Simulation summary

hybrid DFT (HSE06) predicts that AsCl3Rb4 [#4] has a calculated band gap of 1.37 eV.
DFT (r2SCAN) predicts that GeMo2O6 (110) [#136] has a work function of 5.71 eV.